Computed values

compound  space group  functional  result
trigonal CaGe3HCl5  P3m1, #156  r2SCAN meta-GGA  CBM effective mass 0.11 m₀
tetragonal Cu2MoSe4  I-42m, #121  an independent-particle absorption spectrum (r²SCAN+rVV10, shifted to HSE06's gap)  maximum theoretical power conversion efficiency (PCE) of a solar absorber layer 100 nm thick 16.5 %; Δn at 589 nm 0.149; refractive index at 589 nm 4.21; calculated absorption onset relative to the band gap 0.29 eV
LiCdSb  P63mc  r²SCAN+rVV10  theoretical density 5.55 g/cm^3; cohesive energy per atom 2.32 eV atom⁻¹
orthorhombic Th2VN3  Immm, #71  r²SCAN+rVV10  formation enthalpy -1.8 eV atom⁻¹
orthorhombic ordered K0.5Na0.5AgCl2  Pmmm, #47  r2SCAN meta-GGA  theoretical density 3.72 g/cm^3; cohesive energy per atom 2.98 eV atom⁻¹
orthorhombic NaAuTe  Cmcm, #63  HSE06 with spin-orbit coupling  difference between the direct and fundamental band gaps (HSE06+SOC) 0.36 eV; spin–orbit lowering of the HSE06 gap Eg 0.10 eV
rhombohedral Sr3SnSeS3  R3m, #160  r2SCAN meta-GGA  CBM effective mass 0.50 m₀
orthorhombic CdCrS2  I2_12_12_1, #24  r²SCAN, averaged at 300 K  average effective mass of holes 0.86 m₀